Calculated properties

monoclinic Ge4SOSeTe (No. 6); rVV10; enthalpy of formation -0.42 eV per atom